First-principles data

| Compound | Space group | Theory | Surface formation energy [J/m2] |
|---|---|---|---|
| CsMoOBr2F3(001) slab | C2/m | r2SCAN+rVV10 | 0.1 |